Calculations on a (11-20) slab of lithium niobite (LiNbO2) (atoms: as cut) with r2SCAN+rVV10 yield an ionization potential (semilocal DFT) of 3.42 eV and a semilocal EA of 1.57 eV.

Calculations on Hf3TcIn2 in P4/mmm with r2SCAN yield a magnetization M of 0.00 μB/atom.